Simulation summary

Crystal & Symmetry & Case & Method & Remark & Result \\
\hline
double perovskite Ba2NiMoO6 & Fm-3m & (100) surface & HSE06, as a correction to r2SCAN+U+rVV10 & from the mean of two faces 2.7 eV apart; about 1.8 eV less on a face of like energy & ionisation energy by HSE06 6.20 eV; electron affinity by HSE06 2.56 eV \\
MnMoV4(110) & P4/mmm & - & DFT-r2SCAN & on (110), next to Mn and V & energy of H2O's fragments side by side in r2SCAN -2.68 eV \\
CaSnSr & Pnma & - & the study of doping limits (r2SCAN, against HSE06's band edges) & - & n-type doping limit below the conduction-band bottom -0.75 eV; p-type doping limit above the valence-band top -0.58 eV \\
N2Ti3 & R-3c & - & DFT-r2SCAN & - & formation energy -1.62 eV/atom \\
Li2Pd2H & P4/mmm & compare: elements & RPBE & - & volume in RPBE 12.22 Å³ per atom; formation energy in RPBE -0.371 eV per atom \\
Al2InPd5 & Cmmm & - & DFT-r2SCAN & - & shear modulus 56 GPa; Young's modulus 151 GPa \\
Co3Fe4(10-14) & R-3m & - & DFT-r2SCAN & - & work function 4.13 eV \\
I4Rb6Se & R-3c & - & DFT-r2SCAN & - & volume 49.1 Å³/atom \\
Fe11O12 & P-1 & - & r2SCAN+U+rVV10 & - & shear modulus 69 GPa; Young's modulus 184 GPa \\
β-AsRh2(112) & - & - & DFT-r2SCAN & - & surface energy 1.47 J/m2 \\
CaMnO7P2 & P-1 & - & r2SCAN+U & - & density 3.43 g/cm³; energy above competing phases -6 meV/atom \\
Cu7Ge & Fm-3m & interstitial F & DFT-r2SCAN & - & binding energy of one added F atom 0.34 eV; volume that one added F atom takes up 16.4 Å³; change of the cell's net moment with one F atom added 0.00 μB \\
Au2O4Sr & I41/a & - & DFT-r2SCAN & - & density 9.22 g/cm³; energy above competing phases -220 meV/atom; cohesive energy 4.10 eV/atom \\
Ca3CdTi8F40 & Cm & - & PBE0 & - & calculated band gap 7.30 eV \\
La3RhSn2 & Pnma & - & DFT-HSE06 & - & calculated band gap 0.00 eV \\
HgSe4Tb6 & Cmcm & - & r2SCAN+rVV10 & - & formation energy -1.64 eV/atom \\